DFT results

Within DFT-r2SCAN, CdHg4PbSe2Te4 in C2 is found to have a volume per atom of 32 Å3/atom.
chalcopyrite CuGaTe2 in I-42d (+1% uniaxial strain parallel to [110]) was studied in B1WC, where its calculated lowest direct band-gap energy E_dir equals 1.208 eV. In experiments on unstrained CuGaTe2 (chalcopyrite, I-42d), the band gap is 1.23 eV.
InScN2 in Pmc21 (on the lattice of InGaN2) was studied in DFT-r2SCAN, where its calculated VBM–CBM gap equals 2.6 eV.
AlHf2 in Cmcm was studied in DFT-HSE06, where its Debye temperature derived from elastic moduli equals 300.0 K.
CoPd2Sc4Zn in R-3m was studied in DFT-r2SCAN, where its formation energy per atom equals -0.6 eV atom⁻¹.
Within DFT-HSE06, Mg3S5SeZn3 in P1 (+1.2% uniaxial strain parallel to [100]) is found to have a volume per atom of 22 Å3/atom.
CdIr2Sc in Fm-3m was studied in DFT-PBEsol, where its density of states within about 0.2 eV of the Fermi energy equals 0.537 states/eV per atom, its mean carrier speed at the Fermi energy equals 5.862 10⁵ m/s, its G_VRH equals 64.68 GPa, its VRH Young's modulus equals 174.1 GPa, its elastic constant C11 equals 227.2 GPa and its elastic constant C12 equals 169.4 GPa.
Be2N3Sb in Cmc21 was studied in HSE06+BSE, where its n_BSE(589 nm) equals 2.475.
Al6SSe5 in P3m1 (P = 2 GPa) was studied in rev-vdW-DF2, where its volume per atom equals 23 Å3/atom.
Within rev-vdW-DF2, HfSnVS6 in P312 is found to have a magnetic moment of 0.1 μB/atom.
Within SCAN+rVV10, AlIn2Sb4Y in I4/mmm (remark: doubtful: it includes the strain energy of another functional's geometry) is found to have a formation energy per atom of -0.2 eV atom⁻¹.
Within DFT-r2SCAN, GeSi5 in P2/c is found to have a formation energy per atom of 0.0 eV atom⁻¹.
Within HSEsol, an ultrathin sheet of Pb2SSe (ε_biax = -1.6% in plane) is found to have a calculated lowest direct band-gap energy E_dir of 1.751 eV.
Within AM05, Hf5Pb in Cmmm (with the lattice vectors of Nb5Pb) is found to have a density of states within about 0.2 eV of the Fermi energy of 1.241 states/eV per atom.
Within rVV10, LiZrRhPb in F-43m (remark: without LO-TO splitting) is found to have a top zone-centre optical mode of 343 cm-1.
Cl5MoORb2 in I4mm was studied in DFT-HSE06, where its maximum site-projected spin moment equals 0.896 μB.
simple hexagonal Sn was studied in DFT-HSE06, where its density of states within about 0.2 eV of the Fermi energy equals 0.436 states/eV per atom and its mean carrier speed at the Fermi energy equals 15.73 10⁵ m/s.
Within DFT-PBEsol, Ti3MoAl2 in P-3m1 (-0.75% uniaxial strain along [0001]) (remark: doubtful: the average over energy may be far from the value at the Fermi level itself, and can even change the other way) is found to have a density of states within about 0.2 eV of the Fermi energy of 0.446 states/eV per atom.
Within DFT-PBEsol, LiNa2SbSe4 in I-4 is found to have a formation energy per atom of -0.7 eV atom⁻¹.
N3W2Zr2 in C2/m (+1.6% [100] uniaxial strain, lateral dimensions fixed) was studied in HISS, where its density of states within about 0.2 eV of the Fermi energy equals 0.172 states/eV per atom, its E_strained − E_unstrained equals 4.526 meV per atom and its uniaxial stress σ (positive in tension) equals 7.353 GPa.
Ca2HfFeO6 in Fm-3m (on the lattice of Ba2HfFeO6) was studied in HSE12, where its maximum site-projected spin moment equals 1.860 μB.
MnNiY in Pmma was studied in DFT-PBEsol, where its formation energy per atom equals -0.1 eV atom⁻¹.
Within TASK, Ta3Nb4C2N5 in R3m (at 12 GPa) is found to have a calculated VBM–CBM gap of 0.0 eV.
Within DFT-PBEsol, Ta5VPt2 in P-4m2 (spins alternating (001) planes) is found to have a magnetic moment of 0.0 μB/atom.